Computed values

monoclinic calcium metavanadate (C2/m, No. 12) / r2SCAN for the defects, against the other code's G0W0 band edges / p-type doping limit above the G0W0 VBM 2.31 eV / n-type Fermi-level limit below the G₀W₀ conduction band edge 0.73 eV
weberite-type La<sub>3</sub>TaO<sub>7</sub> (Cmcm, No. 63) / r2SCAN for the defects, against the other code's G0W0 band edges / p-type doping limit above the G0W0 VBM 1.71 eV / n-type Fermi-level limit below the G₀W₀ conduction band edge 0.69 eV
hexagonal BaSn<sub>3</sub>O<sub>4</sub> (P-62c, No. 190) / r2SCAN for the defects, against the other code's G0W0 band edges / p-type doping limit above the G0W0 VBM 0.79 eV / n-type Fermi-level limit below the G₀W₀ conduction band edge 0.48 eV
monoclinic YSc<sub>3</sub>O<sub>6</sub> (P2<sub>1</sub>/m, No. 11) / r2SCAN for the defects, against the other code's G0W0 band edges / p-type doping limit above the G0W0 VBM 1.25 eV / n-type Fermi-level limit below the G₀W₀ conduction band edge -0.61 eV